| Crystal | System | Method | Remark | Average initial-state O 1s BE shift vs. the same atoms in the defect-free cell [eV] |
|---|---|---|---|---|
| amorphous InGaZnO4 | 12 O atoms (those within 4 Å of the defect) at interstitial H (charge -1; as H on metal; nearest metals Zn at 1.7 Å, Ga at 1.8 Å, Zn at 2.7 Å, Ga at 2.9 Å and Zn at 3.0 Å) | r2SCAN meta-GGA | not checked against measurements; a learned potential made the glass; usually not the lowest form at this charge; without the cell's charged background, about 0.2 eV higher per unit of positive charge | -0.19 |